U3Cu3Sn4 (space group I-43d); DFT-r2SCAN; electrons per atom (filled shells, Sn 5s) 1.3; band centre from the Fermi level (filled shells, Sn 5s) -7.36 eV; electrons per atom (filled shells, Sn 5p) 2.7; band centre from the Fermi level (filled shells, Sn 5p) -2.39 eV
K2UO2(C2O4)(SO4)·3H2O (space group P-1); r²SCAN+U; electrons per atom (filled shells, H 1s) 0.4; band centre from the valence band top (filled shells, H 1s) -6.55 eV; electrons per atom (filled shells, C 2p) 1.8; band centre from the valence band top (filled shells, C 2p) -6.94 eV; electrons per atom (filled shells, S 3p) 1.2; band centre from the valence band top (filled shells, S 3p) -5.72 eV
Ba5Sr2Zn (space group Pbam); DFT-r2SCAN; electrons per atom (filled shells, Ba 5p) 6.0; band centre from the Fermi level (filled shells, Ba 5p) -14.66 eV; electrons per atom (filled shells, Zn 3d) 10; band centre from the Fermi level (filled shells, Zn 3d) -7.12 eV
Pd8Cu3 (space group C2/m); DFT-r2SCAN; electrons per atom (filled shells, Pd 4d) 9.3; band centre from the Fermi level (filled shells, Pd 4d) -2.61 eV; electrons per atom (filled shells, Cu 3d) 9.8; band centre from the Fermi level (filled shells, Cu 3d) -2.00 eV
Na4EuGe2S6 (space group C2); DFT-r2SCAN; electrons per atom (filled shells, S 3p) 4.9; band centre from the valence band top (filled shells, S 3p) -4.02 eV
C5H4O4 (space group Cmcm); r²SCAN+rVV10; electrons per atom (filled shells, C 2p) 2.4; band centre from the valence band top (filled shells, C 2p) -4.27 eV; electrons per atom (filled shells, H 1s) 0.7; band centre from the valence band top (filled shells, H 1s) -4.96 eV; electrons per atom (filled shells, O 2p) 4.3; band centre from the valence band top (filled shells, O 2p) -3.38 eV
C11H9BrN2O2 (space group P-1); r²SCAN+rVV10; electrons per atom (filled shells, C 2p) 2.7; band centre from the valence band top (filled shells, C 2p) -5.25 eV; electrons per atom (filled shells, H 1s) 0.6; band centre from the valence band top (filled shells, H 1s) -6.24 eV; electrons per atom (filled shells, O 2p) 4.6; band centre from the valence band top (filled shells, O 2p) -4.64 eV
ScMnGa4 (space group Pmma); DFT-r2SCAN; electrons per atom (filled shells, Ga 4p) 2.2; band centre from the Fermi level (filled shells, Ga 4p) -3.81 eV